Calculated properties

## Ga2TaSe5 in C2
r2SCAN+rVV10 results
calculated density: 6.11 g cm⁻³
energy above the lowest-energy combination of other phases: 60 meV per atom
energy of cohesion: 4.21 eV/atom